Computed values

| crystal | case | method | remark | result |
|---|---|---|---|---|
| a-SiO$_2$ (4.1 OH/nm²) | tricarbonyl(1,3-cyclohexadiene)ruthenium adsorbed, in-plane cell area 1.45 nm², pressure of the gas 10 Pa | transition-state theory on rev-vdW-DF2//r²SCAN+rVV10 | not checked against measurements; one patch of a glass that a learned potential made; the slab has a lower form | log10 of the equilibrium fractional coverage by the intact molecule, ignoring reactions (250 °C) -8.1 |
| amorphous form of InGaZnO$_4$ | O atom (bonded to 3 Ga; 2.70 Å from the defect) at an O vacancy (charge +2; the missing O was bonded to 2 In and 1 Zn; nearest metals In at 2.2 Å, Ga at 2.4 Å, Zn at 2.7 Å, Ga at 3.0 Å and In at 3.0 Å) | LAK on r²SCAN geometries | such values missed their lab check; a learned potential made the glass | quadrupole coupling C_Q of ¹⁷O 4.73 MHz |